First-principles data

## InTi$_{3}$ (space group P4/mmm)
hybrid DFT (HSE06) results
remark: doubtful: the cell is unstable against strain in DFT
compression modulus: 119 GPa

## Al$_{4}$Ni$_{2}$CoIr (space group Cm)
PET-OMat-S (machine-learned potential) results
compression modulus: 174 GPa

## ZnTlSbBr$_{6}$ (space group P312)
PET-OMAD-S (machine-learned potential) results
compression modulus: 17 GPa

## TaI$_{3}$Br (space group C2/m)
SevenNet-0+D3(BJ) (machine-learned potential) results
compression modulus: 19 GPa

## LaInSeTe (space group R3m)
DFT (r2SCAN) results
compression modulus: 28 GPa

## Ga3Al2N3Sb2 (space group Cm)
SevenNet-l3i5 (machine-learned potential) results
compression modulus: 43 GPa

## In$_{2}$Ta$_{3}$Se$_{6}$ (space group R32)
PET-MAD-S 1.6 (machine-learned potential) results
compression modulus: 40 GPa

## AgNi3Cu2 (space group P-3m1), on the lattice of CoNi3Cu2
DFT (r2SCAN) results
compression modulus: 265 GPa

## AlGa$_{2}$AsN$_{2}$ (space group C222$_{1}$)
DFT (PBEsol) results
compression modulus: 130 GPa

## Hf3Ni4Zn2 (space group C2/m)
MACE-MPA-0 (machine-learned potential) results
compression modulus: 122 GPa

## CoPS (space group Pmn21)
PET-OMat-S (machine-learned potential) results
compression modulus: 145 GPa

## Pt4HgCu5 (space group P4/mmm)
PET-OMat-S (machine-learned potential) results
compression modulus: 157 GPa